{"formula": "R-3 Ba2BiSbO6(10-14) on P63/mmc WSe2(0001), fit 2", "xc": "r2SCAN+rVV10", "W_sep [J m⁻²]": 0.346, "d_min (film–substrate) [Å]": 2.91, "interface dipole [eV]": -0.0567}
{"formula": "P63/mmc LiNbO2(0001) on P-3m1 SnS2(0001)", "xc": "r2SCAN+rVV10", "W_sep [J m⁻²]": 0.841, "d_min (film–substrate) [Å]": 2.41, "interface dipole [eV]": -3.69}
{"formula": "SnO(001) on top of cubic CdS(100)", "xc": "r2SCAN+rVV10", "W_sep [J m⁻²]": 0.293, "d_min (film–substrate) [Å]": 3.09, "interface dipole [eV]": -0.808}
{"formula": "ScSe(100) on top of TiPtSn(100)", "xc": "r2SCAN+rVV10", "remark": "this method failed a lab check: work of separation", "W_sep [J m⁻²]": 1.47}
{"formula": "InGa₃N₄(010) [wurtzite (11-20)] on top of NaCl(100)", "xc": "r2SCAN+rVV10", "W_sep [J m⁻²]": 0.992, "d_min (film–substrate) [Å]": 2.30, "interface dipole [eV]": 1.55}
{"formula": "LaTe(100) on top of YH₂(111)", "xc": "r2SCAN+rVV10", "W_sep [J m⁻²]": 0.784, "d_min (film–substrate) [Å]": 2.40, "ΔΦ (LaTe relative to YH₂) [eV]": -0.130}
{"formula": "Fm-3m Al(110) on I4/mmm Dy2O2Te(103)", "xc": "r2SCAN+rVV10", "remark": "this method failed a lab check: work of separation", "W_sep [J m⁻²]": 1.04}
{"formula": "FeSe₂(101) on top of hexagonal MoTe₂(0001), lattice match 2", "xc": "r2SCAN+rVV10", "W_sep [J m⁻²]": 0.367, "d_min (film–substrate) [Å]": 3.53, "interface dipole [eV]": 0.127}